Task: estimate the PBE result for a neutral Bi vacancy in Na6TlBi (R-3m) (32-atom cell).
Answer: DOS within ~0.4 eV of E$_F$ 0.400 states/eV per atom

Q: What does PBE give for the (0 0 1) face of Fe (Fm$\bar{3}$m, cubic) (18.7 Å thick layer) (remark: doubtful: it includes the strain energy of another functional's geometry)?
A: The surface energy σ is 3.68 J m-2.
In the lab, Fe (Im-3m) shows a mean surface energy of 2.17 J/m².